## HF2⁻ attack on GeF3-H in water leading to Ge–H cleavage, 3 further explicit waters, etchant at 1 mol/L, associative path
PBE0-D3(BJ)/SMD//B3LYP-D4 results
remark: this method missed its lab check; ωB97M-V's barriers for Ge and SiGe are far above those from measured etch rates
Gibbs energy barrier at 25 °C (largest rise from the reactants or any minimum reached first): 56.9 kJ/mol
log10 of the Eyring rate per bond in s⁻¹ (25 °C, 1 mol/L of etchant): 2.8

## the aqueous cleavage of the Si-N bond of Si(OH)2F-NHSiH3 (a cluster model of silicon nitride) by water (helped by H3PO4), 3 further explicit waters, etchant at 1 mol/L, an alternative to the lowest path found, associative path
LC-ωPBE-D3(BJ)/SMD//B3LYP-D4 results
remark: this method missed its lab check; ωB97M-V's Si-N barriers are far below those from measured etch rates
Gibbs energy barrier at 25 °C (largest rise from the reactants or any minimum reached first): 53.4 kJ/mol

## Si–N scission of a water-solvated silicon nitride cluster (Si(NH2)3-NH2) by HF in combination with the H3O⁺ cation, 3 further explicit waters, etchant at 1 mol/L, its parts already together, associative path
PBE0-D3(BJ)/SMD//B3LYP-D4 results
remark: this method missed its lab check; ωB97M-V's Si-N barriers are far below those from measured etch rates
Gibbs energy barrier at 25 °C (largest rise from the reactants or any minimum reached first): 38.2 kJ/mol
log10 of the Eyring rate per bond in s⁻¹ (25 °C, 1 mol/L of preassociated etchant): 6.1

## the aqueous cleavage of the Ge-H bond of Ge(SiH3)F2-H (a cluster model of SiGe) by HF2⁻, 3 further explicit waters, etchant at 1 mol/L, associative path
PBE0-D3(BJ)/SMD//B3LYP-D4 results
remark: this method missed its lab check; ωB97M-V's barriers for Ge and SiGe are far above those from measured etch rates
Gibbs energy barrier at 25 °C (largest rise from the reactants or any minimum reached first): 102.0 kJ/mol
log10 of the Eyring rate per bond in s⁻¹ (25 °C, 1 mol/L of etchant): -5.1

## Si-Si bond cleavage in Si(SiH3)F2-SiH3 (a cluster model of silicon) by HF in aqueous solution, 3 further explicit waters, etchant at 1 mol/L, associative path
PBE0-D3(BJ)/SMD//B3LYP-D4 results
remark: this method missed its lab check
Gibbs energy barrier at 25 °C (largest rise from the reactants or any minimum reached first): 78.1 kJ/mol
log10 of the Eyring rate per bond in s⁻¹ (25 °C, 1 mol/L of etchant): -0.9

## the aqueous cleavage of the Si-N bond of Si(NH2)2F-NH2 (a cluster model of silicon nitride) by HF with H3O⁺, 3 further explicit waters, etchant at 1 mol/L, its parts already together, an alternative to the lowest path found, associative path
r2SCAN-D4/SMD//B3LYP-D4 results
remark: this method missed its lab check; ωB97M-V's Si-N barriers are far below those from measured etch rates
Gibbs energy barrier at 25 °C (largest rise from the reactants or any minimum reached first): 52.6 kJ/mol

## aqueous cleavage of the Si-O bond of Si(CH3)3-OSiH3 (a cluster model of a low-k organosilicate) by water (helped by acetic acid), 3 further explicit waters, etchant at 1 mol/L, direct path with no adduct
ωB97M-V/C-PCM//B3LYP-D4 results
remark: this method missed its lab check
Gibbs energy barrier at 25 °C (largest rise from the reactants or any minimum reached first): 113.1 kJ/mol
log10 of the Eyring rate per bond in s⁻¹ (25 °C, 1 mol/L of etchant): -7.0

## aqueous cleavage of the Si-O bond of Si(OSiH3)2(OH)-OSiH3 (a cluster model of SiO2) by water (helped by acetic acid), 3 further explicit waters, etchant at 1 mol/L, an alternative to the lowest path found, associative path
ωB97M-V/SMD//B3LYP-D4 results
remark: this method missed its lab check
Gibbs energy barrier at 25 °C (largest rise from the reactants or any minimum reached first): 88.1 kJ/mol

## aqueous cleavage of the Si-O bond of Si(OH)2-O in the ring Si(OH)2O(SiH2O) (a cluster model of strained SiO2) by HF with H3O⁺, 3 further explicit waters, etchant at 1 mol/L, its parts already together, associative path
ωB97M-V/SMD//B3LYP-D4 results
remark: this method missed its lab check
Gibbs energy barrier at 25 °C (largest rise from the reactants or any minimum reached first): 35.9 kJ/mol
log10 of the Eyring rate per bond in s⁻¹ (25 °C, 1 mol/L of preassociated etchant): 6.5

## Hf–N bond cleavage in Hf(OH)3-NH2 (a cluster model of an oxidized hafnium nitride surface) by HCl in aqueous solution, 3 further explicit waters, etchant at 1 mol/L, its parts already together, a path on which the metal first binds the new group
PBE0-D3(BJ)/SMD//B3LYP-D4 results
remark: this method missed its lab check; the metal has fewer neighbors than in many solids, so may react far more easily than its film; the metal may hold too few waters; ωB97M-V's barriers on metals are below measured ones
Gibbs energy barrier at 25 °C (largest rise from the reactants or any minimum reached first): 57.8 kJ/mol
log10 of the Eyring rate per bond in s⁻¹ (25 °C, 1 mol/L of preassociated etchant): 2.7

## cleavage of the Si-O bond in the hydrogen silsesquioxane model cluster SiH2(OH)-OSiH3 by aqueous HF2⁻, 3 further explicit waters, etchant at 1 mol/L, associative path
LC-ωPBE-D3(BJ)/SMD//B3LYP-D4 results
remark: this method missed its lab check
Gibbs energy barrier at 25 °C (largest rise from the reactants or any minimum reached first): 47.0 kJ/mol
log10 of the Eyring rate per bond in s⁻¹ (25 °C, 1 mol/L of etchant): 4.6

## Si(OH)2-Si bond cleavage on model Si(100) (edge of a Si10 cage, H caps, etching species: HF, solvent: water), 3 further explicit waters, etchant at 1 mol/L, associative path
ωB97M-V/C-PCM//B3LYP-D4 results
remark: this method missed its lab check; the vibrations don't confirm a saddle
Gibbs energy barrier at 25 °C (largest rise from the reactants or any minimum reached first): 71.0 kJ/mol
log10 of the Eyring rate per bond in s⁻¹ (25 °C, 1 mol/L of etchant): 0.4

## wet-etch step in which aqueous F⁻ breaks the Si-O bond of the SiO2 cluster model Si(OSiH3)(OH)2-OH, 3 further explicit waters, etchant at 1 mol/L, an alternative to the lowest path found, associative path
r2SCAN-D4/SMD//B3LYP-D4 results
remark: this method missed its lab check
Gibbs energy barrier at 25 °C (largest rise from the reactants or any minimum reached first): 74.1 kJ/mol

## the aqueous cleavage of the Si-O bond of Si(OSiH3)2(OH)-OSiH3 (a cluster model of SiO2) by water, 3 further explicit waters, in pure water, associative path
DLPNO-CCSD(T)/CBS//B3LYP-D4 plus ωB97M-V/SMD solvation results
remark: this method missed its lab check
Gibbs energy barrier at 25 °C (largest rise from the reactants or any minimum reached first): 94.1 kJ/mol
log10 of the Eyring rate per bond in s⁻¹ (25 °C, in pure water): -3.7

## Si–N scission of a water-solvated silicon nitride cluster (Si(OH)3-N(SiH3)2) by HF in combination with the H3O⁺ cation, 3 further explicit waters, etchant at 1 mol/L, its parts already together, associative path
ωB97M-V/SMD//B3LYP-D4 results
remark: this method missed its lab check; ωB97M-V's Si-N barriers are far below those from measured etch rates
Gibbs energy barrier at 25 °C (largest rise from the reactants or any minimum reached first): 53.2 kJ/mol
log10 of the Eyring rate per bond in s⁻¹ (25 °C, 1 mol/L of preassociated etchant): 3.5

## Si–N bond rupture upon H2SO4 attack on the silicon nitride model compound Si(OH)3-N(SiH3)2 in aqueous media, 3 further explicit waters, etchant at 1 mol/L, its parts already together, associative path
LC-ωPBE-D3(BJ)/SMD//B3LYP-D4 results
remark: this method missed its lab check; ωB97M-V's Si-N barriers are far below those from measured etch rates
Gibbs energy barrier at 25 °C (largest rise from the reactants or any minimum reached first): 43.3 kJ/mol
log10 of the Eyring rate per bond in s⁻¹ (25 °C, 1 mol/L of preassociated etchant): 5.2

## reaction of aqueous NH3 with SiH(SiH3)2-H (a cluster model of silicon) that breaks the Si-H bond, 3 further explicit waters, etchant at 1 mol/L, direct path with no adduct
ωB97M-V/C-PCM//B3LYP-D4 results
remark: this method missed its lab check; rough, as its top isn't a saddle
Gibbs energy barrier at 25 °C (largest rise from the reactants or any minimum reached first): 167.4 kJ/mol
log10 of the Eyring rate per bond in s⁻¹ (25 °C, 1 mol/L of etchant): -16.5

## the aqueous cleavage of the Si-H bond of SiH-H on an edge of a ten-atom cage cut from silicon and capped with H, as on a (100) face (a cluster model of silicon) by HF2⁻, 3 further explicit waters, etchant at 1 mol/L, associative path
ωB97M-V/C-PCM//B3LYP-D4 results
remark: this method missed its lab check; a structure keeps a stray imaginary mode; the vibrations don't confirm a saddle; B3LYP-D4 and ωB97M-V disagree, so the saddle may be misplaced
Gibbs energy barrier at 25 °C (largest rise from the reactants or any minimum reached first): 103.8 kJ/mol
log10 of the Eyring rate per bond in s⁻¹ (25 °C, 1 mol/L of etchant): -5.4

## aqueous cleavage of the Sn-O bond of Sn(OH)3-OIn(OH)2(H2O) (a cluster model of an oxide of In, Ga, Zn or Sn, such as IGZO or ITO) by H3PO4, 3 further explicit waters, etchant at 1 mol/L, a path on which the metal first binds the new group
PBE0-D3(BJ)/SMD//B3LYP-D4 results
remark: this method missed its lab check; the metal has fewer neighbors than in many solids, so may react far more easily than its film; the metal may hold too few waters; ωB97M-V's barriers on metals are below measured ones; forms with a further bridge, which can be much lower, were left out
Gibbs energy barrier at 25 °C (largest rise from the reactants or any minimum reached first): 64.4 kJ/mol
log10 of the Eyring rate per bond in s⁻¹ (25 °C, 1 mol/L of etchant): 1.5

## aqueous-phase scission of the silicon–oxygen bond in Si(OH)3-OSiF3 (a molecular model for SiO2) by H3PO4, 3 further explicit waters, etchant at 1 mol/L, associative path
ωB97M-V/C-PCM//B3LYP-D4 results
remark: this method missed its lab check
Gibbs energy barrier at 25 °C (largest rise from the reactants or any minimum reached first): 67.3 kJ/mol
log10 of the Eyring rate per bond in s⁻¹ (25 °C, 1 mol/L of etchant): 1.0

## wet-etch step in which the Si-O bond of the SiGe oxide model SiF3-OGe(OH)3 is acid-hydrolyzed with aqueous H3O⁺, 3 further explicit waters, etchant at 1 mol/L, associative path
ωB97M-V/SMD//B3LYP-D4 results
remark: this method missed its lab check; probably too high, as the hydronium must stay beside the bond
Gibbs energy barrier at 25 °C (largest rise from the reactants or any minimum reached first): 57.9 kJ/mol
log10 of the Eyring rate per bond in s⁻¹ (25 °C, 1 mol/L of etchant): 2.7
log10 of the second-order Eyring rate constant per bond in L mol⁻¹ s⁻¹ (25 °C, dilute limit): 2.7

## aqueous cleavage of the Si-Cl bond of Si(OSiH3)3-Cl (a cluster model of SiO2 with leftover Cl) by water (helped by HF), 3 further explicit waters, etchant at 1 mol/L, associative path
LC-ωPBE-D3(BJ)/SMD//B3LYP-D4 results
remark: this method missed its lab check
Gibbs energy barrier at 25 °C (largest rise from the reactants or any minimum reached first): 61.1 kJ/mol
log10 of the Eyring rate per bond in s⁻¹ (25 °C, 1 mol/L of etchant): 2.1

## aqueous oxidation of the Si-Si bond of Si(SiH3)(PH2)(OH)-SiH3 (a cluster model of silicon with phosphorus) by H2O2, 3 further explicit waters, etchant at 1 mol/L, an alternative to the lowest path found, multistep oxidation
LC-ωPBE-D3(BJ)/SMD//B3LYP-D4 results
remark: this method missed its lab check
Gibbs energy barrier at 25 °C (largest rise from the reactants or any minimum reached first): 134.0 kJ/mol

## aqueous cleavage of the P-O bond of [PH(O)2-OPH(O)2]²⁻ by water, 3 further explicit waters, in pure water, an alternative to the lowest path found, direct path with no adduct
DLPNO-CCSD(T)/CBS//B3LYP-D4 plus ωB97M-V/SMD solvation results
remark: this method missed its lab check; continuum solvation is poor at so high a charge
Gibbs energy barrier at 25 °C (largest rise from the reactants or any minimum reached first): 142.6 kJ/mol